We ran DFT-r2SCAN on LuRhIn5 in #123 and found that its imaginary dielectric function ε2 (interband only) at 0.5 eV is 34, its imaginary dielectric function ε2 (interband only) at 0.75 eV is 32, its imaginary dielectric function ε2 (interband only) at 1 eV is 32, its imaginary dielectric function ε2 (interband only) at 1.25 eV is 28, its imaginary dielectric function ε2 (interband only) at 1.5 eV is 28 and its imaginary dielectric function ε2 (interband only) at 2 eV is 26. We ran r2SCAN+rVV10 shifted to the HSE06 gap on Ra2IBrF2 in #99 and found that its ordinary refractive index at 589 nm is 1.86 and its c-axis refractive index at 589 nm is 1.85. When CaMgCrO4F in C2/c is calculated with r2SCAN+U, the largest spin magnetic moment in an atom-centered sphere is 0.78 Bohr magnetons. We ran r2SCAN+rVV10 on KBeInCl4 in #11 and found that its b-axis hole effective mass is 0.75 m0, its hole eff. mass (16° from ab-plane normal) is 1.8 m0 and its valence-band hole effective mass at an angle of 16° to a is 14 m0.